Simulation summary

formula & case & functional & remark & result \\
\hline
the reaction CH3CH2OH* → CH2CH2OH* + H* on Ru(0001) & - & optB88-vdW//rev-vdW-DF2 & not checked against measurements & reaction energy for separately adsorbed reactants and products -0.11 eV \\
a-SiO$_{2}$ with an OH site density of 4.1 sites/nm² & reaction O-H* + HfCp2Cl2 → O-Hf(C5H5)2Cl* + HCl (HfCp2Cl2 = dichlorobis(cyclopentadienyl)hafnium) at a full inhibitor layer of acetic acid (bound by AcOH + OH* → C2H3O2* + H2O; 3.4 per nm²), less one molecule per cell,, supercell area of 1.45 nm² & rev-vdW-DF2//r2SCAN+rVV10 & not checked against measurements; one patch of a glass that a learned potential made; the slab has a lower form & reaction energy with the products still adsorbed, referenced to the separated reactants 0.16 eV \\
elementary step CCHCHCCHO* + * → CHCHCCHO* + C* on Ir(111) & - & optB88-vdW//rev-vdW-DF2 & not checked against measurements & reaction energy for separately adsorbed reactants and products 0.17 eV \\
the reaction PH* → H* + P* on Mo/N-terminated β-Mo2N(001) & - & optB88-vdW//rev-vdW-DF2 & not checked against measurements; the program warned about an electronic state & reaction energy for separately adsorbed reactants and products -0.49 eV \\
the reaction Ta(CH3NCH2)(N(CH3)2)4* → Ta(N(CH3)2)4* + CH3NCH2* on Al-terminated Al3Ta(110) & - & rev-vdW-DF2 & this method puts whole depositions too far uphill & reaction energy for separately adsorbed reactants and products -0.94 eV \\
OH-covered Cu$_{2}$O(100) (5.6 bridging OH per nm²), a model for native Cu oxide & reaction O-H* + HfCpCl3 → O-Hf(C5H5)Cl2* + HCl (HfCpCl3 = trichloro(cyclopentadienyl)hafnium), supercell area of 1.43 nm² & r2SCAN+rVV10 & not checked against measurements & reaction energy with the products still adsorbed, referenced to the separated reactants -0.89 eV; ΔE, separated reactants → separated products -0.64 eV; energy cost of desorbing the volatile by-product 0.25 eV \\
RuCl4* + SiH3* → RuCl3* + SiH3Cl* on Ru/Si-terminated RuSi(110) (CsCl-type) & - & optB88-vdW//rev-vdW-DF2 & this method puts whole depositions too far uphill & reaction energy for separately adsorbed reactants and products -0.28 eV \\
amorphous hydrogenated silicon carbonitride (a-SiCN:H) containing 39 at.% hydrogen (Si$_{36}$N$_{22}$C$_{28}$H$_{54}$ model) & reaction Si-C + NH3 → Si-NH2 + H-C of one molecule with one Si-C bond, a single 1.96 Å bond, picked for its low TS energy, between the attacked Si (bound to 1 N, 3 C) and the leaving C (bound to 1 H, 3 Si, angles to the bond 102°, 111°, 121°) & PBE0-D3(BJ) on r2SCAN+rVV10 geometries & the same calculation in r2SCAN+rVV10 missed its lab check on reaction energies; the glass is a bond-switching model & reaction energy ΔE referenced to the isolated molecule and the bare glass, negative if favorable -0.87 eV \\
amorphous Al2O3 with 7.2 OH per nm² & reaction [C5H7O2]* + Mo(cht)(CO)3 → [C5H7O2]Mo(cht)(CO)2* + CO (Mo(cht)(CO)3 = tricarbonyl(cycloheptatriene)molybdenum) at a full inhibitor layer of acetylacetone (enol) (bound by Hacac + OH* → C5H7O2* + H2O; 3.6 per nm²), less one molecule per cell,, 1.11 nm² cell & ωB97M-V//r2SCAN+rVV10 & not checked against measurements; one patch of a glass that a learned potential made; the slab has a lower form & reaction energy with the products still adsorbed, referenced to the separated reactants 0.17 eV; ΔE, separated reactants → separated products 0.52 eV \\
pristine Mo(110) & reaction Mo(MeCp)(CO)2(NO) → O* + C8H7MoNO2* (Mo(MeCp)(CO)2(NO) = dicarbonyl(methylcyclopentadienyl)(nitrosyl)molybdenum) at a full inhibitor layer of acetylacetone (enol) (bound by Hacac → C5H7O2* + ½ H2; 3.3 per nm²), supercell area of 1.54 nm² & r2SCAN+rVV10 & not checked against measurements; a spectator ligand has slipped on or left its metal; the inhibitors move aside, over an unknown barrier & reaction energy with the products still adsorbed, referenced to the separated reactants -1.26 eV \\
Si$_{3}$N$_{4}$ in the amorphous state & reaction Si-N + HCl → Si-Cl + H-N of one molecule with one Si-N bond, for one 1.74 Å Si–N bond chosen for its low-energy transition state, attacked Si coordinated by 4 N, leaving N by 3 Si, Si–N–Si angles 91° and 124° to that bond & rev-vdW-DF2 on r2SCAN+rVV10 geometries & the same calculation in r2SCAN+rVV10 missed its lab check on reaction energies; a learned potential made the glass; the molecule falls apart with no barrier; the attacked bond doesn't fully break & reaction energy ΔE referenced to the isolated molecule and the bare glass, negative if favorable 1.64 eV \\
the reaction AlClI3* → AlClI2* + I* on Al/Ir-terminated IrAl(110) & - & RPBE//rev-vdW-DF2 & this method puts whole depositions too far uphill; a bond is so stretched that an adsorbate may be little more than its pieces & reaction energy for separately adsorbed reactants and products -0.66 eV \\